Computed values

formula; system; method; Cu–Br bond length (avg.) [Å]; mean Cu–O(water) bond distance [Å]; number of solute–H···OH₂ hydrogen bonds to the outer waters; number of solute–outer water hydrogen bonds with the solute as acceptor
[CuBr(H2O)4]+ in water; square pyramidal, doublet; B3LYP-D4/C-PCM with 12 explicit outer waters; 2.504; 2.074; 8; 5